a-SiO2 with OH coverage of 4.1 nm⁻², C atom (in a molecule with no bond to the surface; bonded to H, C and N; one of 2 alike) of intact adsorbed imidazole, 0.69 nm⁻² coverage
functional: r2SCAN on r2SCAN+rVV10 geometries
remark: one small patch, and a learned potential made the glass; the surface is metastable, as it has a lower form
initial-state Bader charge of C (no core hole): 0.37 e
final-state partial charge on C from Bader analysis, including the charge of the core hole: -0.79 e
ΔN_Bader of the adsorbate (core-hole state minus ground state, overestimates charge transfer): 0.08
full span of initial-state C 1s XPS shifts within the set of like atoms (highest − lowest): 0.29 eV

Ru(0001) (clean surface), C atom (in C2H6Si; bonded to 3 H and Si, and to Ru of the surface) of the adsorbed product of the step SiMe3* → SiMe2* + Me* (earlier: SiMe3(NMe2) dissociates at its bond to NMe2), 0.99 nm⁻² coverage
functional: r2SCAN on r2SCAN+rVV10 geometries
remark: the product may have lower forms
initial-state Bader charge of C (no core hole): -0.68 e
final-state partial charge on C from Bader analysis, including the charge of the core hole: -1.38 e
ΔN_Bader of the adsorbate (core-hole state minus ground state, overestimates charge transfer): 0.76